Simulation summary

| Formula | Symmetry | Method | Result |
|---|---|---|---|
| Li2HgBr4 | I-4, #82 | r²SCAN+rVV10 | ab-plane effective electron mass 0.44 m_e; electron effective mass m_e* along the c direction 0.65 m_e |
| BaBe2(AsO4)2 | P-3m1, #164 | r2SCAN meta-GGA | ab-plane effective electron mass 0.52 m_e; electron effective mass m_e* along the c direction 0.60 m_e |
| NaAgMnI4 | I-4 | r²SCAN+U+rVV10 | ab-plane effective electron mass 0.30 m_e; electron effective mass m_e* along the c direction 0.31 m_e |
| C7H7BrOS | P212121, #19 | r²SCAN+rVV10 | electron effective mass along [100] 3.2 m_e; electron effective mass m_e* along the c direction 3.4 m_e; effective mass of electrons along the crystallographic b axis 7.7 m_e |
| C17H17N3O | P21 | r²SCAN+rVV10 | effective mass of electrons along the crystallographic b axis 49 m_e |
| CsRbK2OI2 | I4mm, #107 | r²SCAN+rVV10 | ab-plane effective electron mass 0.36 m_e; electron effective mass m_e* along the c direction 0.39 m_e |
| Bi(NO3)3 | P21/c, #14 | r²SCAN+rVV10 | effective mass of electrons along the crystallographic b axis 3.2 m_e; electron effective mass along an axis tilted 23 degrees from [101] 8.3 m_e; electron effective mass along an axis tilted 17 degrees from [10−1] 36 m_e |
| AgMoSbO6 | P-31c, #163 | r2SCAN meta-GGA | ab-plane effective electron mass 0.54 m_e; electron effective mass m_e* along the c direction 6.8 m_e |